DFT results

In3GaSe4 (P3m1, trigonal) by PBE+D3(BJ) → G_H 15.58 GPa, E_VRH 39.31 GPa, elastic stiffness constant C11 67.82 GPa, elastic stiffness constant C12 21.98 GPa, elastic stiffness constant C13 12.47 GPa
Fe3Co2Mn (P-3m1, trigonal) by SevenNet-0 (machine-learned potential) → G_H 57.56 GPa, E_VRH 140.6 GPa, elastic stiffness constant C11 241.4 GPa, elastic stiffness constant C12 37.56 GPa, elastic stiffness constant C13 -25.64 GPa, elastic stiffness constant C33 301.6 GPa
Nb2WCN2 (P3m1, trigonal) by MACE-MPA-0 (machine-learned potential) → G_H 129.6 GPa, E_VRH 346.2 GPa, elastic stiffness constant C11 548.7 GPa, elastic stiffness constant C12 251.8 GPa, elastic stiffness constant C13 230.2 GPa, elastic stiffness constant C33 656.7 GPa
W2MoO9 (Cmmm, orthorhombic) by PET-OMAD-S (machine-learned potential) → G_H 108.1 GPa, E_VRH 268.4 GPa